DFT results

RuW₂₃N₄₈ in #21 by r2SCAN meta-GGA → net spin moment 0.00 μB/atom
Ba(O₂)₂ in #2 by HSE06 hybrid DFT → net spin moment 0.00 μB/atom
MoGaGe in #153 by r2SCAN meta-GGA → volume 15.0 A^3/atom
BaIrIn2 in Cmcm, (010) surface by RPBE → RPBE adsorption energy of O -0.77 eV, RPBE adsorption energy of N 0.64 eV, difference in energy of adsorption (N minus O) at the GGA-RPBE level 1.409 eV